DFT results

| formula | space group | case | method | calculated band gap [eV] | experimental value |
|---|---|---|---|---|---|
| 2H-SnS2 | P-3m1 | -1% uniaxial strain along [11-20] | GW (G0W0@PBE) | 2.0 | unstrained SnS2 (hexagonal, P-3m1): band gap 2.3 eV |
| B6N5P | P-62m | at 1.5 GPa | rev-vdW-DF2 | 0.9 | - |
| AlBN2 | P3m1 | -3.6% biaxial strain in the (0001) plane | GW (G0W0@PBE) | 5.0 | - |
| hexagonal BN | - | +1.5% uniaxial strain along [1-100] | HSE06 | 4.7 | unstrained BN (hexagonal, P63/mmc): band gap 6.4 eV (approximate) |
| RuNi | P4/mmm | -1.5% uniaxial strain along [100] | PBEsol | 0.0 | - |
| RhCu2Al6 | C2/m | at 10 GPa | PBEsol | 0.0 | - |
| ordered YGa0.5Al0.5N2 | Imma | Imma order with 46% unlike pairs | HSE06 | 1.8 | - |
| layered hexagonal AlN | P63/mmc | - | HSE06@PBE | 4.5 | AlN (wurtzite, P63mc): band gap 6.02 eV (298 K) |
| FeCoNi | Amm2 | -3% biaxial strain in the (001) plane | PBEsol | 0.0 | - |
| ordered SbOBr0.5I0.5 | P4mm | - | GW (G0W0@PBEsol) | 1.9 | - |
| Ni6Ge2P | P-62m | +2% biaxial strain in the (0001) plane, other dimensions held | PBEsol | 0.0 | - |
| zinc-blende InP | F-43m | - | GW (G0W0@PBE) | 1.2 | band gap 1.35 eV (sphalerite, at Γ) |
| Mg2CdZn3O6 | Pmmm | +0.8% biaxial strain in the (001) plane | r²SCAN | 1.5 | - |
| TaRu | P4/mmm | +3.6% uniaxial strain along [100] | PBE | 0.0 | - |
| Li2VNbO6 | R-3 | - | PBE0 | 3.3 | - |
| CaNi2Si2 | I4/mmm | at 6 GPa | PBEsol | 0.0 | - |